First-principles data

| Crystal | Space group | System | Theory | Remark | Result |
|---|---|---|---|---|---|
| alpha-quartz SiO2 | P3221 | Sn on Si's site next to a vacancy of O, charge +2, atom: Sn with 5 O at 1.88 to 2.44 Å, part of the defect | HSE06 ΔSCF on r2SCAN geometries | such values missed their lab check, which had only other elements; an unsure alignment | Sn 3d binding energy minus that of tin substituting for silicon in charge state 0 2.17 eV |
| InGaZnO4 | P2/m | Sb on Ga's site, with its cations ordered, in its lowest form at each charge | HSE06 | not checked against measurements | ΔE_f (q = 0) at a hydrostatic volume change ΔV/V_0 = -1.5% 206 meV; ΔE_f (q = 0) at a hydrostatic volume change ΔV/V_0 = +1.5% -210 meV; change in defect formation energy at -2% biaxial strain in the (001) plane for charge state 0 159 meV; change in defect formation energy at +2% biaxial strain in the (001) plane for charge state 0 -151 meV; change in defect formation energy at -1% strain under uniaxial stress along [100], charge state 0 -38 meV; change in defect formation energy at +1% strain under uniaxial stress along [100], charge state 0 38 meV |